DFT results

U-Ni-In compound U2Ni2In [P4/mbm]
functional: DFT-r2SCAN
volume: 19.7 Å³ per atom

cesium hafnium oxide (Cs2Hf7O15) [C2/m]
functional: DFT-r2SCAN
density: 7.45 g/cm³
energy above competing phases: 32 meV/atom
cohesive energy: 7.18 eV/atom